First-principles data

With r2SCAN+rVV10, we obtain for Pt(001) bonded to B-type pentoxide-structured Ta2O5(110) a film–substrate separation of 2.13 Å.
Calculations on Fe(110) bonded to scheelite-structured CaWO4(001) with r2SCAN+rVV10 yield a film–substrate separation of 1.63 Å.
With r2SCAN+rVV10, we obtain for Ni(001) bonded to fluorite-structured CdF2(111) a film–substrate separation of 1.69 Å.
Calculations on Pt(111) bonded to fluorite-structured CeO2(111) with r2SCAN+rVV10 yield a film–substrate separation of 2.05 Å.
Calculations on Cr(110) bonded to rock salt-structured KBr(001) with r2SCAN+rVV10 yield a film–substrate separation of 2.71 Å.
With r2SCAN+rVV10, we obtain for NiAl(110) bonded to Ti-terminated orthorhombic perovskite-structured CaTiO3(010) a film–substrate separation of 2.14 Å.
Calculations on Pt(111) bonded to bismite-structured Bi2O3(−101) with r2SCAN+rVV10 yield a film–substrate separation of 2.11 Å.
Calculations on Mo(110) bonded to K-terminated cubic perovskite-structured KMgF3(001) with r2SCAN+rVV10 yield a film–substrate separation of 3.42 Å.
Calculations on Pt(111) bonded to lithium niobate-structured LiTaO3(10−10) with r2SCAN+rVV10 yield a film–substrate separation of 1.98 Å.
With r2SCAN+rVV10, we obtain for Ag(001) on Sc2O3(110) (bixbyite structure) a film–substrate separation of 2.20 Å.
Calculations on Mg(0001) bonded to wurtzite-structured BeO(10−10) with r2SCAN+rVV10 yield a film–substrate separation of 2.62 Å.
With r2SCAN+rVV10, we obtain for Sr(001) bonded to fluorite-structured CaF2(110) a film–substrate separation of 2.13 Å.
With r2SCAN+rVV10, we obtain for Pt3Sn(111) bonded to fluorite-structured PbF2(111) a film–substrate separation of 2.36 Å.
With r2SCAN+rVV10, we obtain for Sb(0001) bonded to matlockite-structured LaOBr(001) a film–substrate separation of 3.81 Å.
Calculations on Ag(111) on LaGaO3(120) (orthorhombic perovskite structure) with r2SCAN+rVV10 yield a film–substrate separation of 2.00 Å.
With r2SCAN+rVV10, we obtain for Mo(110) on La2SiO5(100) (X1 oxyorthosilicate structure) a film–substrate separation of 2.03 Å.
With r2SCAN+rVV10, we obtain for NiAl(110) on ZrO2(001) (baddeleyite structure) a film–substrate separation of 1.54 Å.
With r2SCAN+rVV10, we obtain for AgMg(110) bonded to HfO2(−111) (baddeleyite type) a film–substrate separation of 1.83 Å.
With r2SCAN+rVV10, we obtain for Pd(111) bonded to rock salt-structured BaO(110) a film–substrate separation of 2.32 Å.
With r2SCAN+rVV10, we obtain for Re(0001) bonded to scheelite-structured LiYF4(112) a film–substrate separation of 2.21 Å.
Calculations on Cu(001) on TiO2(110) (brookite structure) with r2SCAN+rVV10 yield a film–substrate separation of 1.67 Å.
Calculations on Ni(001) bonded to rock salt-structured SrO(001) with r2SCAN+rVV10 yield a film–substrate separation of 2.36 Å.
Calculations on Rh(111) on SiO2(001) (α-cristobalite structure) with r2SCAN+rVV10 yield a film–substrate separation of 1.74 Å.
With r2SCAN+rVV10, we obtain for Fe(110) bonded to Ga2O3(010) (β-gallia type) a film–substrate separation of 1.46 Å.